DFT results

At the DFT-PBEsol level, niobium on the zirconium site in Zr₂Ag₃ (I4/mmm) (site fraction 1/10) shows a ΔE_sub of 0.82 eV. According to GAM, the (10-10) surface of D019 Fe3Ga (P63/mmc) (13.2 Å film) has a work function of 4.41 eV. According to DFT-r2SCAN, the (110) surface of CdSe (P42/mnm) (7.9 Å film) has an IP of 6.27 eV. When CdSe (phase not stated) is measured, the ionisation energy is 6.62 eV (single crystal, (110) face, 1x1 surface). According to DFT-PBEsol, a neutral O interstitial in Mg14GaSn (P4/mmm) (32-atom cell, from the pure elements) has an energy of formation of -4.03 eV. According to DFT-r2SCAN, Cd substituting for Pt in L12 Fe3Pt (Pm-3m) (1 in 8) (remark: doubtful: it includes the strain energy of another functional's geometry) has a ΔE_sub of 1.96 eV. According to HSE12s, a (001) surface slab of Ca₂ScO₃ (film thickness ~10 Å, {110}-oriented with respect to the parent cubic axes) has a work function of 3.40 eV. According to BEEF-vdW, a (112̄0)-oriented surface of Sc₂BiTe (R3̄m) (6.2 Å slab) has a surface energy per unit area of 0.79 J m⁻². At the OFR2 level, Au₃In₅Sb (Imm2) shows a computed band gap of 0.00 eV. At the optB86b-vdW level, tellurium on the selenium site (site 1 of 5) in Ta₂W₃S₅Se₅ (Cm) (site fraction 1/15) shows a density of electronic states g(E) within roughly 0.4 eV on either side of the Fermi level of 0.264 states/eV per atom. At the DFT-HSE06 level, a (010)-oriented surface of NbCuTe₂ (P2₁/m) (5.7 Å slab) (remark: doubtful: it includes the strain energy of another functional's geometry) shows a surface energy per unit area of 0.46 J m⁻². According to DFT-PBEsol, Mn substituting for Ti in Ti2Rh (I4/mmm) (1 in 18) (remark: doubtful) has a total magnetic moment per cell of 1.84 μB. At the DFT-PBEsol level, cadmium on the silver site in PtAgF₄ (Fmmm) (site fraction 1/4) shows a ΔE_sub of -2.77 eV. According to PET-OMAD-S (machine-learned potential), NbP₄ (C2/c) has a Debye characteristic temperature from elastic data of 558.3 K. At the r²SCAN+D4 level, KAlC2O6 (R-3) shows a ΔH_f of -2.13 eV atom⁻¹. According to N12, the (11-20) surface of TiVInC (P63mc) (7.6 Å film) has a density of electronic states g(E) within roughly 0.2 eV on either side of the Fermi level of 0.690 states/eV per atom. At the DFT-PBEsol level, a neutral Cu interstitial in TlAlI4 (P21/c) (24-atom cell) (remark: doubtful: the cell isn't fully relaxed) shows a total magnetic moment per cell of 0.333 μB and a largest single-site spin moment (m_max) of 0.042 μB. According to DFT-r2SCAN, a neutral vacancy on the nitrogen sublattice (next to 5 Ta) in Ta₂MoN₃ (Pmc2₁) (periodic cell with 24 atoms) has a density of electronic states g(E) within roughly 0.4 eV on either side of the Fermi level of 0.491 states/eV per atom. At the BEEF-vdW level, the (010) surface of Na2HgF4 (C2/m) (5.1 Å film) shows an IP of 5.92 eV. At the DFT-r2SCAN level, a neutral hydrogen interstitial defect in neptunium diboride (P6/mmm) (periodic cell with 24 atoms) (remark: doubtful) shows a density of electronic states g(E) within roughly 0.4 eV on either side of the Fermi level of 0.681 states/eV per atom, a spin polarization near E_F of -0.54 %, a total magnetic moment per cell of 0.197 μB and a largest single-site spin moment (m_max) of 3.029 μB. According to DD-RSH-CAM, a neutral oxygen interstitial defect in Sc₅Al₃N₈ (P4mm) (periodic cell with 32 atoms) has a computed largest energy gap near the Fermi level of 1.771 eV and a computed energy of the lowest unoccupied state relative to the highest occupied state of 1.771 eV. According to PET-OMAD-S+D3(BJ) (machine-learned potential), Ca₂In₂S₅ (P3̄m1) has a K_0 of 48 GPa. At the DFT-HSE06 level, a (100) surface slab of Mg₂Zn₂Al (thickness: approx. 13 Å, indexing: ordered cell, substitution: Pb for outermost Mg) shows a computed band gap of 0.00 eV. According to mBEEF, a neutral vacancy on the lanthanum sublattice (site 2 of 5) in MgLa₁₄Bi (P4/mmm) (periodic cell with 32 atoms) has a density of electronic states g(E) within roughly 0.4 eV on either side of the Fermi level of 1.428 states/eV per atom. According to r²SCAN+D3(BJ)-ATM, In substituting for Si in A15 Mo3Si (Pm-3n) (25% In) has a density of electronic states g(E) within roughly 0.4 eV on either side of the Fermi level of 0.462 states/eV per atom. At the rVV10 level, Ba₂Cu₂O₃ (C2/m) (remark: doubtful: it includes the strain energy of another functional's geometry) shows a ΔH_f of -1.86 eV atom⁻¹. At the DFT-PBEsol level, In₃Bi₃TeSe₅ (Cm) shows a ΔH_f of -0.31 eV atom⁻¹. At the DFT-r2SCAN level, the (110) surface of SrAuAg (Pnma) (7.9 Å film) shows a work function of 3.28 eV. According to r²SCAN+SOC, a (100)-oriented surface of Au₂CuSn₃ (C2/m) (19.5 Å slab) has a work function of 4.63 eV. According to DFT-r2SCAN, NiBi2O6 (Pnnm) has an a of 5.298 Å, a lattice constant b of 5.574 Å and a lattice constant c of 8.448 Å. According to DFT-HSE06, tantalum on the zirconium site (site 1 of 2) in Zr₄SnS₈ (R3̄m) (site fraction 1/8) has a density of electronic states g(E) within roughly 0.4 eV on either side of the Fermi level of 0.319 states/eV per atom. According to DFT-r2SCAN, a freestanding sheet of CaMnCl₄ (P2/m) (2-layer slab) has an IP of 7.00 eV. According to DFT-HSE06, a (110)-oriented surface of Co₅GaAl₄ (P4/mmm) (8.0 Å slab) has a density of electronic states g(E) within roughly 0.2 eV on either side of the Fermi level of 0.324 states/eV per atom.